{"compound": "an O vacancy with added N near the interface of amorphous SiO2 on amorphous InGaZnO4 (model 2)", "system": "2.3 Å into the amorphous InGaZnO4 from interface 1", "method": "DFT-HSE06", "remark": "one site in one model; the glass itself may hold the carrier; includes a wider rearrangement of the stack; this method missed its lab check", "(+1/-1) charge transition level above the VBM of amorphous InGaZnO₄ [eV]": 2.08}
{"compound": "an O vacancy with 2 N in place of 2 O beside it near the interface of amorphous Al2O3 on amorphous InGaZnO4", "system": "1.2 Å into the amorphous Al2O3 from interface 1", "method": "DFT-HSE06", "remark": "one site in one model; a metastable level; includes a wider rearrangement of the stack; this method missed its lab check", "(+1/0) charge transition level above the VBM of amorphous InGaZnO₄ [eV]": 1.48}